Calculated properties

HSE06+D3(BJ) predicts that Sn$_{2}$VS$_{5}$Se [Cm, monoclinic] has a magnetic moment per atom of 0.11 μ_B/atom.
HSE06+D3(BJ) predicts that a neutral S vacancy (site 3 of 4) in Sn4S4Se3Te [Pm] (24-atom cell, from the pure elements) (remark: doubtful: it includes the strain energy of another functional's geometry) has a formation enthalpy of 1.80 eV.
DFT (PBEsol) predicts that NiPt$_{2}$TiZr$_{2}$ [P2$_{1}$/m, monoclinic] has a density of states N(E) averaged over approximately E$_{F}$ ± 0.4 eV of 0.780 states/eV per atom.
vdW-DF2 predicts that a neutral Cr antisite on the Ta site in Pd$_{9}$CrTa$_{2}$ [P4/mmm, tetragonal] (24-atom host supercell, chemical potentials taken from the elemental phases) (remark: doubtful: it includes the strain energy of another functional's geometry) has a formation enthalpy of 0.40 eV.
r2SCAN meta-GGA gives a (110)-oriented surface of PdMnNb$_{2}$ [P4/mmm, tetragonal] (8.1 Å thick) a mean nearest-neighbor separation of 2.570 Å, a slab thickness between the outermost nuclei of 6.157 Å and a minimum interatomic distance of 2.482 Å.
r2SCAN meta-GGA gives Ag$_{4}$PdNi$_{3}$Mg [Imm2, orthorhombic] a ΔH$_{f}$ of 0.07 eV per atom.
DD-r2SCANH gives ZnBeS$_{2}$ [I$\bar{4}$2d, tetragonal] a theoretical widest gap in the density of states around E$_{F}$ of 4.623 eV and a theoretical occupied-unoccupied gap of 4.623 eV.
DFT (PBEsol) predicts that HgAg$_{2}$GeSOTe$_{2}$ [P1, triclinic] has a G$_{H}$ of 10.17 GPa, a Young's modulus (Voigt–Reuss–Hill average) of 28.63 GPa, a maximum zone-centre vibrational frequency of the computational cell of 631.3 1/cm, a VRH Poisson's ratio of 0.408, an aggregate compressional wave velocity V$_{P}$ of 3.029 km s⁻¹ and a polycrystalline transverse sound velocity of 1.195 km s⁻¹.
vdW-DF-cx predicts that a two-dimensional crystal of CuP$_{2}$BiSe$_{6}$ [R$\bar{3}$, rhombohedral] (1L nanosheet) (remark: doubtful) has an ionization potential (IP) of 5.91 eV.
HSE06 hybrid DFT gives a (001)-oriented surface of NiRh$_{8}$ [I4/mmm, tetragonal] (5.6 Å thick) a density of states N(E) averaged over approximately E$_{F}$ ± 0.2 eV of 0.780 states/eV per atom.
DFT (PBEsol) gives the neutral Y vacancy (next to 3 Se and 3 Te) in Y$_{8}$SbTe$_{4}$Se$_{3}$ [R$\bar{3}$m, rhombohedral] (supercell size: 32 atoms) a density of states N(E) averaged over approximately E$_{F}$ ± 0.4 eV of 0.437 states/eV per atom.
DFT-LDA gives a neutral Sc antisite on the Sb site in CoSc$_{4}$Sb [C2/c, monoclinic] (24-atom host supercell, chemical potentials taken from the elemental phases) (remark: doubtful: it includes the strain energy of another functional's geometry) a formation enthalpy of 3.23 eV.
DFT (PBEsol) gives a neutral Ca self-interstitial in Al$_{5}$Ag$_{4}$Ca$_{2}$ [Fmmm, orthorhombic] (33-atom host supercell, chemical potentials taken from the elemental phases) a formation enthalpy of 0.48 eV.
BEEF-vdW predicts that CuGeSiP3 [Cm] (remark: doubtful: it includes the strain energy of another functional's geometry) has a ΔH$_{f}$ of -0.14 eV per atom.
r2SCAN+D3(BJ)-ATM predicts that the neutral C vacancy (site 5 of 7) in Ta$_{4}$Hf$_{3}$C$_{7}$ [P1, triclinic] (42-atom host supercell, chemical potentials taken from the elemental phases) has a formation enthalpy of 1.59 eV.
HSE06 hybrid DFT gives S substituting for F in cubic Rb2TiF6 [Fm-3m] (1 in 24) (remark: doubtful: the result may have an error that comes from the set-up or the analysis) a maximum local spin moment of 0.680 Bohr magnetons.
HSE12s predicts that a Sn atom occupying an Al lattice site (next to 8 Al and 4 Rh) in Al$_{5}$Rh$_{2}$ [P6$_{3}$/mmc, hexagonal] (1 out of 20) has a density of states N(E) averaged over approximately E$_{F}$ ± 0.4 eV of 0.186 states/eV per atom.
HSE06 hybrid DFT predicts that a (100)-oriented surface of Sr$_{2}$BaO$_{3}$ [Immm, orthorhombic] (3.7 Å thick) has an E$_{surf}$ of 0.74 J m-2.
r2SCAN+D3(BJ) gives TiPd2 [I4/mmm] a density of states N(E) averaged over approximately E$_{F}$ ± 0.4 eV of 0.594 states/eV per atom.
MGGAC gives a (100)-oriented surface of ZrPdAs$_{2}$ [P4/nmm, tetragonal] (3.9 Å thick) a workfunction of 4.47 eV.
r2SCAN meta-GGA predicts that the neutral Ba vacancy in Ga$_{5}$InSr$_{3}$Ba$_{2}$ [P$\bar{6}$m2, hexagonal] (supercell size: 33 atoms) has a density of states N(E) averaged over approximately E$_{F}$ ± 0.4 eV of 0.620 states/eV per atom.
BEEF-vdW gives a neutral Te-on-As antisite in Sc3As2Te [I4/mmm] (30-atom cell, from the pure elements) (remark: doubtful: it includes the strain energy of another functional's geometry) a formation enthalpy of 0.35 eV.
r2SCAN+SOC gives a (11$\bar{2}$0)-oriented surface of PtCaP [P6$_{3}$/mmc, hexagonal] (6.0 Å thick) a theoretical band gap of 0.00 eV.
r2SCAN meta-GGA gives the (010) surface of AgInTe2 [Pna21] (13.6 Å film) an electron affinity (EA) of 4.09 eV.